Calculated properties

## O2Si [P6222, No. 180]
non-SCC DFTB (tight binding) results
ΔE relative to Ima2: 2.24 meV atom⁻¹

## β-quartz GeO2 [P6222, No. 180]
SevenNet-l3i5 (machine-learned potential) results
ΔE relative to Ima2: 39.25 meV atom⁻¹

## Ca2In2O5 (calcium indium oxide) [I4/mmm, No. 139]
GGA-PBEsol results
ΔE relative to Ima2: 439.9 meV atom⁻¹

## ZnSnN2 (zinc tin nitride) [P3m1, No. 156]
r²SCAN results
ΔE relative to Ima2: -322.8 meV atom⁻¹